Calculated properties

compound; space group; system; theory; remark; result
gas-phase reaction GeH3(NEtMe) → GeH4 + MeN=CHMe; -; -; r2SCAN-D4//PBE0-D3(BJ); not checked against measurements; single-step enthalpy barrier at 298 K 286.1 kJ mol⁻¹
am-InGaZnO4; -; "Ga atom (bonded to 4 O; to 5 O without the defect; 2.06 Å from the defect) at an O vacancy (charge +2; the missing O was bonded to 1 In, 1 Ga and 2 Zn; nearest metals Zn at 1.9 Å, Ga at 2.1 Å, Zn at 2.5 Å, In at 3.0 Å and Ga at 3.1 Å)"; r2SCAN; "not checked against measurements; a learned potential made the glass; without the cell's charged background, about 0.2 eV higher per unit of positive charge; with the core hole its sign may differ"; "initial-state chemical shift of the Ga 1s binding energy from its mean in the defect-free film 0.18 eV; initial-state contribution to the Ga 1s binding energy shift, referenced to the same atom with no defect present 0.28 eV"
gas-phase reaction SiCl(OH)3 → SiCl(OH)2 + OH; -; -; ωB97M-V//PBE0-D3(BJ); not checked against measurements; "bond dissociation enthalpy at 298 K 565.9 kJ mol⁻¹; reaction Gibbs free energy at 298 K and 1 bar 516 kJ mol⁻¹; reaction Gibbs free energy at 500 K and 1 bar 483 kJ mol⁻¹; reaction Gibbs free energy at 700 K and 1 bar 450 kJ mol⁻¹"
4H-silicon carbide; P6_3mc, #186; Tc-on-Si substitution (Tc(Si)), quasi-cubic Si site, spin moment 2 μB in charge state +1 and 1 μB in charge state 0; HISS; such values missed their lab check; "E(q = +1, R_eq of q = 0) − E(q = +1, R_eq of q = +1) 0.28 eV; electron–phonon coupling strength (Huang–Rhys factor) in charge state +1, from the geometry of charge state 0 4.0; effective vibrational energy ħΩ of the charge +1 state along the +1/0 configuration coordinate 58 meV; E(q = 0, R_eq of q = +1) − E(q = 0, R_eq of q = 0) 0.27 eV; electron–phonon coupling strength (Huang–Rhys factor) in charge state 0, from the geometry of charge state +1 4.0; effective vibrational energy ħΩ of the charge 0 state along the +1/0 configuration coordinate 58 meV"